Calculated properties

formula, symmetry, method, calculated band gap [eV]
ordered Mg0.5Cd0.25Hg0.25Se, #6, SCAN+rVV10, 1.09